1. NaCl-type TbAs(100) on orthorhombic Na2PtO2(010): r2SCAN+rVV10 with HSE06 band edges (remark: this method failed a lab check: a barrier's change between two metals on one substrate; 4f levels left out) ΦBn 1.47 eV, ΦBp 1.71 eV
2. 1L-CdPSe3/1L-Bi2Te3: r2SCAN+rVV10 adhesion energy 12.9 meV/Å², vertical distance between the layers 3.60 Å, interface dipole -0.0510 eV